Computed values

When KYSiS4 in P21 is calculated with r2SCAN, the mean vibrational wavenumber of the K sublattice is 92 cm⁻¹, the mean vibrational wavenumber of the Y sublattice is 137 cm⁻¹, the mean vibrational wavenumber of the Si sublattice is 403 cm⁻¹ and the mean vibrational wavenumber of the S sublattice is 241 cm⁻¹. When Cr4MnCoS8 in F-43m, No. 216 is calculated with r2SCAN, the mean vibrational wavenumber of the Co sublattice is 179 cm⁻¹, the mean vibrational wavenumber of the Mn sublattice is 181 cm⁻¹, the mean vibrational wavenumber of the Cr sublattice is 236 cm⁻¹ and the mean vibrational wavenumber of the S sublattice is 272 cm⁻¹. When Sc2Zr5O13 in R3 is calculated with r2SCAN, the mean vibrational wavenumber of the Sc sublattice is 256 cm⁻¹, the mean vibrational wavenumber of the Zr sublattice is 219 cm⁻¹ and the mean vibrational wavenumber of the O sublattice is 442 cm⁻¹. When disilicon dinitride oxide (Si2ON2) in Cmc21, No. 36 is calculated with r2SCAN, the mean vibrational wavenumber of the Si sublattice is 563 cm⁻¹, the mean vibrational wavenumber of the O sublattice is 521 cm⁻¹ and the mean vibrational wavenumber of the N sublattice is 700 cm⁻¹. When VSb3Se8 in R-3m, No. 166 is calculated with r2SCAN+rVV10, the mean vibrational wavenumber of the V sublattice is 215 cm⁻¹, the mean vibrational wavenumber of the Sb sublattice is 125 cm⁻¹ and the mean vibrational wavenumber of the Se sublattice is 134 cm⁻¹. We ran r2SCAN on Zn12Y in I4/mmm, No. 139 and found that its mean vibrational wavenumber of the Y sublattice is 142 cm⁻¹ and its mean vibrational wavenumber of the Zn sublattice is 136 cm⁻¹. When PdSr in Cmcm, No. 63 is calculated with r2SCAN, the mean vibrational wavenumber of the Sr sublattice is 102 cm⁻¹ and the mean vibrational wavenumber of the Pd sublattice is 87 cm⁻¹. When Ca3UO6 in P21/c is calculated with r2SCAN, the mean vibrational wavenumber of the Ca sublattice is 215 cm⁻¹, the mean vibrational wavenumber of the U sublattice is 168 cm⁻¹ and the mean vibrational wavenumber of the O sublattice is 369 cm⁻¹.